Computed values

Formula; Space group; System; Functional; Remark; Result; experimental value
tetragonal Fe3Co2; I4/mmm; (001) surface, t_film = 21.1 Å; HSE; -; theoretical Eg 0.0 eV; -
tetragonal Ga2AlTe4; I-42m; -; r²SCAN; doubtful: it relaxed to a cell whose proportions differ from the given one's by over 8%; atomic volume 32 A^3/atom; -
orthorhombic barium metatitanate (BaTiO3); Amm2; substitutional tellurium impurity at the titanium site, substituted fraction x = 1/6; r²SCAN; -; "theoretical largest gap near EF 2.086 eV; theoretical E_LUMO − E_HOMO 2.086 eV"; undoped BaTiO3 (P4mm): band gap = 3.4 eV (bulk)
tetragonal MgY2Se3; I4/mmm; (001) surface, t_film = 8.6 Å; mBEEF; doubtful: it includes the strain energy of another functional's geometry; surface energy per unit area 0.8 J/m^2; -
tetragonal SrMg2Ag4; I4/mmm; (100) surface, t_film = 3.6 Å; r²SCAN+SOC; -; WF 4.2 eV; -
tetragonal Ru2Al3; I4/mmm; (110) surface, t_film = 6.5 Å; PET-MAD-S 1.6 (machine-learned potential); -; surface energy per unit area 2.3 J/m^2; -
orthorhombic zinc diphosphide (ZnP2); Pna21; (010) surface, t_film = 5.1 Å; LDA; doubtful; WF 5.1 eV; -
Ba2SnBiO6; Fm-3m; neutral Sn-on-Bi antisite, 40-atom cell, from the pure elements; TM; doubtful: it includes the strain energy of another functional's geometry; E_form -2.3 eV; -